DFT results

Calculations on CsCuWS$_{4}$ (cesium copper tungsten sulfide) in I-4 with r²SCAN+rVV10 yield a formation energy per atom of -0.91 eV atom⁻¹.

Calculations on Cs$_{2}$KAl$_{3}$F$_{12}$ (cesium potassium aluminum fluoride) in R-3m with DFT (r2SCAN) yield a total magnetic moment per atom of 0.00 μB per atom.

With hybrid DFT (HSE06), we obtain for sodium selenide (Na$_{2}$Se) in P-62m a calculated energy gap of 2.36 eV.

Calculations on Nb$_{2}$V$_{2}$O$_{7}$F$_{5}$ in P1 with r²SCAN+rVV10 yield a largest atomic magnetic moment of 0.68 μ_B, a magnetization of 0.00 T and a min(E$_{non}$-FM) − E$_{FM}$ of -2 meV per magnetic atom.

Calculations on Ni2O2F in C2/m with DFT (r2SCAN) yield a crystallographic density D$_{x}$ of 5.37 g/cc, an E$_{compound}$ − E$_{competing}$ phases of 104 meV atom⁻¹, an atomisation energy per atom of 4.53 eV atom⁻¹ and a D(E$_{F}$) of 0.07 per eV per atom.

Calculations on AgInTe (silver indium telluride) in P4/nmm with DFT (r2SCAN) yield a cell volume per atom of 28.9 A^3/atom.

With r²SCAN+D4, we obtain for C$_{2}$H$_{4}$OBr$_{2}$ in P2$_{1}$2$_{1}$2 a formation energy per atom of -0.28 eV atom⁻¹.

With HSEsol, we obtain for ordered Sr$_{0.8}$Ca$_{0.2}$O in I4/m a formation energy per atom of -2.89 eV atom⁻¹.

Calculations on Cu$_{3}$TaSeS$_{3}$ in R3m with hybrid DFT (HSE06) yield a calculated energy gap of 1.95 eV.

Calculations on Ba$_{3}$Sc$_{2}$UO$_{9}$ (barium scandium uranium oxide) in P-3m1 with DFT (r2SCAN) yield a calculated energy gap of 1.97 eV.

Calculations on cubic double perovskite lead magnesium tungstate with hybrid DFT (HSE06) yield a calculated E$_{g}$^dir of 3.83 eV.

With DFT (r2SCAN), we obtain for Co7Ni3Ga4 in R3 a formation energy per atom of -0.03 eV atom⁻¹.

Calculations on TiNbMo in P3m1 with DFT (r2SCAN) yield a cell volume per atom of 16.7 A^3/atom.

With r²SCAN+rVV10, we obtain for PdSnF8 in Imm2 an energy cost of F$_{2}$ loss of 1.87 eV per molecule and a relative mass loss Δm/m$_{0}$ for the first F$_{2}$ release step of 5.0 %.

Calculations on Zr$_{3}$Te$_{3}$SeS in R-3m with DFT (r2SCAN) yield a calculated energy gap of 0.00 eV.

Calculations on V$_{5}$Si$_{3}$B in P6$_{3}$/mcm with DFT-PBE yield a calculated energy gap of 0.00 eV.

Calculations on LiTlSe$_{2}$ (lithium thallium selenide) in P-4m2 with DFT (r2SCAN) yield a cell volume per atom of 27.2 A^3/atom.

Calculations on Li$_{2}$MnS$_{2}$ (lithium manganese sulfide) in I2$_{1}$2$_{1}$2$_{1}$ with DFT (r2SCAN) yield a maximal altermagnetic spin-splitting energy of 0.18 eV, an average altermagnetic (AM) splitting of opposite-spin bands of 0.043 eV and an energy gain of the most stable altermagnetic configuration over the lowest non-altermagnetic one of 24.2 meV per magnetic atom.

With DFT (r2SCAN), we obtain for manganese pyrovanadate (Mn$_{2}$V$_{2}$O$_{7}$) in Fdd2 a total magnetic moment per atom of 0.00 μB per atom.

With r²SCAN+rVV10, we obtain for AgIn$_{3}$Sb$_{2}$Te$_{2}$ in Cm a formation energy per atom of -0.23 eV atom⁻¹.

Calculations on Cs$_{2}$AuBi intermetallic in Cmcm with r²SCAN+rVV10 yield a crystallographic density D$_{x}$ of 6.57 g/cc, an E$_{compound}$ − E$_{competing}$ phases of -33 meV atom⁻¹ and an atomisation energy per atom of 2.51 eV atom⁻¹.

Calculations on rutile iron(II) fluoride in P4$_{2}$/mnm with DFT (r2SCAN) yield a largest atomic magnetic moment of 3.39 μ_B, a magnetization of 0.00 T and a min(E$_{non}$-FM) − E$_{FM}$ of -34 meV per magnetic atom. Experimentally, it has an ordered moment of 4 μB (for Fe, 23 K). Experimentally, FeF2 (amorphous) has a saturation moment per atom of 1.3 μB (film, approximate; saturated at high field, below 21 K, magnetization).

With r²SCAN+U, we obtain for MnB$_{2}$O$_{4}$ in I-42d a calculated energy gap of 3.86 eV.

With r²SCAN+U, we obtain for orthorhombic YbCrTeO6 in No. 18 a cell volume per atom of 11.9 A^3/atom.